{"compound": "cubic cesium cadmium tin bromide (Cs2CdSnBr6)", "space_group": "Fm-3m, No. 225", "method": "BEEF-vdW", "Voigt-Reuss-Hill Poisson ratio ν_VRH": 0.302, "polycrystalline longitudinal sound velocity [km s⁻¹]": 2.858, "polycrystalline transverse sound velocity [km s⁻¹]": 1.523, "θD from the mean sound velocity [K]": 148.9}
{"compound": "monoclinic Hg1 Na2 S3 Sn1 Te1", "space_group": "Cm, No. 8", "system": "using the Ag2HgSnS3Te cell parameters", "method": "r2SCAN meta-GGA", "average nearest-neighbor distance ⟨dNN⟩ [Å]": 2.499, "mean distance between the sodium site and the 4 closest atoms [Å]": 2.676}